DFT results

C2H2 adsorbed on Al-terminated θ-CuAl2(001) precovered with 13.7 O per nm², 1.46 nm² cell
functional: rev-vdW-DF2
remark: this method missed its lab check on clean surfaces; the surface itself rearranges; the layer rearranges into a lower form than its reference; an adsorbed state may be short-lived; the layer has a lower arrangement that the search missed; may include a further rebuilding of the surface
surface binding energy of the adsorbate, E_b (negative if bound): -1.43 eV
adsorption energy relative to that on the clean surface (positive = destabilized): 0.79 eV

Cl* on Mo(110) with 10.7 pre-adsorbed O* per nm², cell cross-section 1.12 nm^2
functional: r2SCAN+rVV10//rev-vdW-DF2
remark: the same calculation in rev-vdW-DF2 missed its lab check on clean surfaces; the layer has a lower arrangement that the search missed
surface binding energy of the adsorbate, E_b (negative if bound): -4.11 eV
adsorption energy relative to that on the clean surface (positive = destabilized): 0.46 eV

NH₃ adsorbed on diamond(100)-(2×1) with one H on each dimer atom, coverage 0.99 × 10¹⁴ cm⁻², molecular state
functional: r2SCAN+rVV10
remark: not checked against measurements
adsorption energy, negative when adsorption is favourable: -0.14 eV

Mo(C6H6)2 adsorbed on amorphous SiO2 with 2.1 OSiMe3 and 2.1 OH per nm², coverage 0.69 per nm², intact
functional: r2SCAN+rVV10 in VASP
remark: not checked against measurements; one small patch, and a learned potential made the glass; the surface is metastable, as it has a lower form
adsorption energy, negative when adsorption is favourable: -0.91 eV

H₂ on an unpassivated Si(100) wafer surface, p(2×2) with buckled dimers, coverage 0.85 × 10¹⁴ cm⁻², molecular state
functional: ωB97M-V//r2SCAN+rVV10
remark: the same calculation in r2SCAN+rVV10 missed its lab check
adsorption energy, negative when adsorption is favourable: -0.10 eV

CH₃CH(CH₃)CH(CH₃)CH₃ on Ru(0001)
functional: RPBE//rev-vdW-DF2
remark: the same calculation in rev-vdW-DF2 missed its lab check
surface binding energy of the adsorbate, E_b (negative if bound): 0.47 eV
formation energy relative to CH₄(g) and H₂(g): 4.54 eV

Ir(acac)3 adsorbed on Ir(111) precovered with 5.0 O per nm², 1.61 nm² cell, acac: acetylacetonate
functional: RPBE//rev-vdW-DF2
remark: the same calculation in rev-vdW-DF2 missed its lab check on clean surfaces
surface binding energy of the adsorbate, E_b (negative if bound): 2.15 eV
adsorption energy relative to that on the clean surface (positive = destabilized): 0.62 eV

SiHF₃* on Si-terminated NiSi₂(111)
functional: r2SCAN+rVV10//rev-vdW-DF2
remark: the same calculation in rev-vdW-DF2 missed its lab check
surface binding energy of the adsorbate, E_b (negative if bound): -0.23 eV
energy of formation from HF(g), SiH₄(g) and H₂(g): -4.38 eV